tin-alloyed rutile TiO$_{2}$ containing 7 Sn in place of Ti per 8 formula units, one special quasirandom structure, stress-free
functional: r2SCAN+rVV10
remark: not checked against measurements
energy relative to 0.125 rutile TiO2 + 0.875 rutile SnO2: 39.0 meV per formula unit